rev-vdW-DF2 predicts that HI on Me-amd-precovered Ru(0001) (3.1 Me-amd/nm²) (1.59 nm² cell, Me-amd: N,N'-dimethylacetamidinate) (remark: this method missed its lab check on clean surfaces) has an adsorption energy E_ads (negative = bound) of -0.30 eV.